Calculated properties

- one As atom replacing one Si atom 1.5 Å under the Si-terminated (011) face of IrSi, indices refer to a cell with b < a < c: rev-vdW-DF2 (remark: this method missed its lab check on pure metals) substitution energy (As taken from gaseous AsH3 minus 3/2 H2, Si returned to solid Si) 0.09 eV
- substitutional B on the Ti site 1.0 Å below the Si-terminated C49-TiSi2(021) surface, axes a < c < b, B relaxes off the site: BEEF-vdW on rescaled rev-vdW-DF2 geometries (remark: the same calculation in rev-vdW-DF2 missed its lab check on pure metals; the real surface would probably be partly covered by its own adatoms; a host atom moved far off its site; metastable, as a structure with a displaced host atom lies lower) substitution energy (B taken from gaseous BH3 minus 3/2 H2, Ti returned to solid Ti) 2.22 eV
- B in place of one Ti atom 3.8 Å below the Si/Ti-terminated Ti5Si3(0001) surface, B relaxes off the site: rev-vdW-DF2 (remark: this method missed its lab check on pure metals) substitution energy (B taken from gaseous BH3 minus 3/2 H2, Ti returned to solid Ti) 1.85 eV
- Hf in place of one Si atom 6.1 Å below the Si-terminated CoSi2(111) surface: rev-vdW-DF2 (remark: this method missed its lab check on pure metals; the thin clean slab is slightly more stable with its upper planes slid) substitution energy (Hf taken from solid Hf, Si returned to solid Si) 0.36 eV
- Pt-substituted tetragonal MoSi2(110) (one Mo site, 2.3 Å below the Mo/Si-terminated surface): BEEF-vdW on rescaled rev-vdW-DF2 geometries (remark: the same calculation in rev-vdW-DF2 missed its lab check on pure metals) substitution energy (Pt taken from solid Pt, Mo returned to solid Mo) 1.56 eV, segregation energy (from the like site 4.6 Å deep, negative if this site is favored) -0.43 eV
- Al in place of one Ti atom 1.3 Å below the Al-terminated γ-TiAl(110) surface, (hkl) based on the 4-atom cell: r2SCAN+rVV10 on rescaled rev-vdW-DF2 geometries (remark: the same calculation in rev-vdW-DF2 missed its lab check on pure metals; the slab may have a lower magnetic state) substitution energy (Al taken from solid Al, Ti returned to solid Ti) -0.03 eV, segregation energy (from the like site 4.2 Å deep, negative if this site is favored) -0.15 eV
- substitutional Ru impurity at a lattice site 2.2 Å beneath the (111) surface of Rh: rev-vdW-DF2 (remark: this method missed its lab check on pure metals) substitution energy (Ru taken from solid Ru, Rh returned to solid Rh) -0.08 eV, segregation energy (from the like site 4.3 Å deep, negative if this site is favored) -0.10 eV
- Rh in place of one Ir atom in the top plane of the Ir(111) surface: r2SCAN+rVV10 on rescaled rev-vdW-DF2 geometries (remark: the same calculation in rev-vdW-DF2 missed its lab check on pure metals) substitution energy (Rh taken from solid Rh, Ir returned to solid Ir) -0.11 eV, segregation energy (from the like site 4.4 Å deep, negative if this site is favored) -0.02 eV
- Si-terminated PtSi(011) slab with one Cu atom substituted for Si in its uppermost atomic plane, indices refer to a cell with b < a < c: RPBE on rescaled rev-vdW-DF2 geometries (remark: the same calculation in rev-vdW-DF2 missed its lab check on pure metals) substitution energy (Cu taken from solid Cu, Si returned to solid Si) 0.45 eV, segregation energy (from the like site 5.1 Å deep, negative if this site is favored) -0.06 eV
- B in place of one Sc atom 4.8 Å below the Sc-terminated ScSi(010) surface, axes c < a < b, B relaxes off the site: rev-vdW-DF2 (remark: this method missed its lab check on pure metals; run without spin, though it may be magnetic) substitution energy (B taken from gaseous BH3 minus 3/2 H2, Sc returned to solid Sc) 2.96 eV
- one Ti atom replacing one Al atom 5.8 Å under the Al-terminated (100) face of RuAl: BEEF-vdW on rescaled rev-vdW-DF2 geometries (remark: the same calculation in rev-vdW-DF2 missed its lab check on pure metals) substitution energy (Ti taken from solid Ti, Al returned to solid Al) -0.57 eV
- substitutional Sn at a lattice site 4.0 Å below the ferromagnetic Ni(111) surface: r2SCAN+rVV10 on rescaled rev-vdW-DF2 geometries (remark: the same calculation in rev-vdW-DF2 missed its lab check on pure metals) substitution energy (Sn taken from solid α-Sn, Ni returned to ferromagnetic solid Ni) 0.15 eV
- one N atom replacing one Si atom 1.9 Å under the Si-terminated (10-12) face of NbSi2, structural relaxation displaces nitrogen from the site: rev-vdW-DF2 (remark: this method missed its lab check on pure metals) substitution energy (N taken from gaseous NH3 minus 3/2 H2, Si returned to solid Si) 1.94 eV, segregation energy (from the like site 4.1 Å deep, negative if this site is favored) -1.05 eV
- substitutional W at a top-layer Si site of Co/Si-terminated CoSi(100): r2SCAN+rVV10 on rescaled rev-vdW-DF2 geometries (remark: the same calculation in rev-vdW-DF2 missed its lab check on pure metals; the slab may have a lower magnetic state; the clean slab may be magnetic) substitution energy (W taken from solid W, Si returned to solid Si) 2.45 eV
- θ-CuAl2(001) slab with one P atom substituted at the Cu site 1.0 Å below its Al-terminated surface, structural relaxation displaces phosphorus from the site: BEEF-vdW on rescaled rev-vdW-DF2 geometries (remark: the same calculation in rev-vdW-DF2 missed its lab check on pure metals) substitution energy (P taken from gaseous PH3 minus 3/2 H2, Cu returned to solid Cu) -0.51 eV, segregation energy (from the like site 3.5 Å deep, negative if this site is favored) -1.46 eV
- substitutional Pt on the Si site 3.1 Å below the Ni-terminated δ-Ni2Si(100) surface, indices refer to a cell with b < a < c: BEEF-vdW on rescaled rev-vdW-DF2 geometries (remark: the same calculation in rev-vdW-DF2 missed its lab check on pure metals; the clean slab may be magnetic; a whole plane shifted sideways, so it may depend on the slab's size) substitution energy (Pt taken from solid Pt, Si returned to solid Si) 1.95 eV
- Ti_Si defect 2.6 Å beneath the Si-terminated MnP-type RhSi(011) surface, indices refer to a cell with b < a < c: RPBE on rescaled rev-vdW-DF2 geometries (remark: the same calculation in rev-vdW-DF2 missed its lab check on pure metals) substitution energy (Ti taken from solid Ti, Si returned to solid Si) 0.32 eV, segregation energy (from the like site 4.2 Å deep, negative if this site is favored) -0.76 eV
- one Ga atom replacing one Si atom 0.4 Å under the Si-terminated (10-12) face of TaSi2: rev-vdW-DF2 (remark: this method missed its lab check on pure metals) substitution energy (Ga taken from gaseous GaH3 minus 3/2 H2, Si returned to solid Si) -1.40 eV, segregation energy (from the like site 4.2 Å deep, negative if this site is favored) -0.43 eV
- substitutional Ta at the Al site 4.2 Å below the Al/Ni-terminated NiAl(110) surface: rev-vdW-DF2 (remark: this method missed its lab check on pure metals) substitution energy (Ta taken from solid Ta, Al returned to solid Al) 1.34 eV
- substitutional Pt impurity at a lattice site 3.9 Å beneath the (100) surface of Pd: RPBE on rescaled rev-vdW-DF2 geometries (remark: the same calculation in rev-vdW-DF2 missed its lab check on pure metals) substitution energy (Pt taken from solid Pt, Pd returned to solid Pd) -0.08 eV
- substitutional Ru at the Al site 2.1 Å below the Al/Co-terminated CoAl(110) surface: BEEF-vdW on rescaled rev-vdW-DF2 geometries (remark: the same calculation in rev-vdW-DF2 missed its lab check on pure metals; magnetic, but relaxed without spin) substitution energy (Ru taken from solid Ru, Al returned to solid Al) 2.23 eV
- substitutional Pt at a top-layer Si site of Ni/Si-terminated NiSi(111), shortest axis b, longest axis c, platinum relaxes out of the lattice site: r2SCAN+rVV10 on rescaled rev-vdW-DF2 geometries (remark: the same calculation in rev-vdW-DF2 missed its lab check on pure metals; a host atom moved far off its site; metastable, as a structure with a displaced host atom lies lower) substitution energy (Pt taken from solid Pt, Si returned to solid Si) 0.69 eV, segregation energy (from the like site 4.9 Å deep, negative if this site is favored) -0.80 eV
- one Mo atom replacing one Al atom 1.1 Å under the Al-terminated (110) face of Al3Ti: RPBE on rescaled rev-vdW-DF2 geometries (remark: the same calculation in rev-vdW-DF2 missed its lab check on pure metals) substitution energy (Mo taken from solid Mo, Al returned to solid Al) 0.57 eV, segregation energy (from the like site 4.0 Å deep, negative if this site is favored) -0.21 eV
- Al/Rh-terminated RhAl(110) with one outermost Al atom replaced by In: r2SCAN+rVV10 on rescaled rev-vdW-DF2 geometries (remark: the same calculation in rev-vdW-DF2 missed its lab check on pure metals) substitution energy (In taken from gaseous InH3 minus 3/2 H2, Al returned to solid Al) -1.75 eV, segregation energy (from the like site 4.3 Å deep, negative if this site is favored) -1.69 eV
- sodium in place of an ruthenium atom in amorphous Ru50Ta50, site-averaged: PBEsol on r2SCAN geometries (remark: not checked against measurements; a learned potential made the glass; only 2 sites gave a value) substitution energy (against bulk Na and bulk Ru) 3.34 eV
- substitutional In impurity at a lattice site 3.7 Å beneath the (110) surface of Cu: rev-vdW-DF2 (remark: this method missed its lab check on pure metals) substitution energy (In taken from gaseous InH3 minus 3/2 H2, Cu returned to solid Cu) -1.71 eV
- one S atom replacing one Si atom 4.6 Å under the Si-terminated (111) face of NiSi2: BEEF-vdW on rescaled rev-vdW-DF2 geometries (remark: the same calculation in rev-vdW-DF2 missed its lab check on pure metals) substitution energy (S taken from gaseous H2S minus H2, Si returned to solid Si) 1.31 eV
- substitutional Cl impurity at a lattice site 0.7 Å beneath the (10-10) surface of Ru, structural relaxation displaces chlorine from the site: r2SCAN+rVV10 on rescaled rev-vdW-DF2 geometries (remark: the same calculation in rev-vdW-DF2 missed its lab check on pure metals) substitution energy (Cl taken from gaseous HCl minus ½ H2, Ru returned to solid Ru) -0.29 eV, segregation energy (from the like site 4.6 Å deep, negative if this site is favored) -4.93 eV
- O in place of one Sc atom 4.9 Å below the Al/Sc-terminated Al3Sc(111) surface, O relaxes off the site: rev-vdW-DF2 (remark: this method missed its lab check on pure metals) substitution energy (O taken from gaseous H2O minus H2, Sc returned to solid Sc) 1.68 eV
- copper in place of an tungsten atom in amorphous Ru46W28N26, site-averaged: RPBE on r2SCAN geometries (remark: not checked against measurements; a learned potential made the glass; only 2 sites gave a value) substitution energy (against bulk Cu and bulk W) 1.30 eV
- Re on Ta's site in amorphous TaN, mean over sites: PBEsol on r2SCAN geometries (remark: not checked against measurements; a learned potential made the glass) substitution energy (against bulk Re and bulk Ta) 2.37 eV
- substitutional Ag impurity at a lattice site 2.3 Å beneath the (111) surface of Pt: RPBE on rescaled rev-vdW-DF2 geometries (remark: the same calculation in rev-vdW-DF2 missed its lab check on pure metals) substitution energy (Ag taken from solid Ag, Pt returned to solid Pt) 0.01 eV, segregation energy (from the like site 4.6 Å deep, negative if this site is favored) -0.15 eV